First-principles data

Task: estimate the r2SCAN on r2SCAN+rVV10 geometries result for a free-standing (-111) film of 6 cation layers cut from monoclinic (P21/c) HfO2 (2×1 cell, bare, doped with 2 La for Hf and 1 O vacancy per 87 Å² cell, dopants in the second cation layer) (remark: the same calculation in r2SCAN+rVV10 missed its lab check).
Answer: dopant segregation energy (mid-film reference, negative when segregation is favored) -0.144 eV per La